Crystal & System & Theory & Remark & Result \\
\hline
amorphous Hf66Al34 oxide & - & r2SCAN+rVV10 & a learned potential made the glass & mean Z*_Al 3.00 e; mean Z*_Hf 4.88 e; mean Z*_O -2.31 e \\
amorphous ZrO2 & Yb on Zr's site, mean over sites, Fermi level at the valence band's top, against fcc Yb and ω-Zr & r²SCAN & the same calculation in HSE06 failed its lab check; a learned potential made the glass & formation energy E^f[X^q] at q = -1 3.39 eV; formation energy E^f[X^q] at q = -2 6.62 eV \\
amorphous HfSiO4 & interstitial O, mean over sites & HSE & this method missed its lab check; a learned potential made the glass; only 1 of 6 sites gave a value & vertical charge transition level above the VBM, charge 0 to -1 6.21 eV; vertical trap depth below the conduction band edge for q = 0 → -1 -0.29 eV; vertical charge transition level above the VBM, charge -1 to 0 0.10 eV; vertical trap depth below the conduction band edge for q = -1 → 0 5.83 eV \\
amorphous Si$_{0.93}$Mg$_{0.07}$O$_{1.31}$N$_{0.41}$ & - & r²SCAN & a learned potential made the glass & energy of formation per atom -2.390 eV per atom \\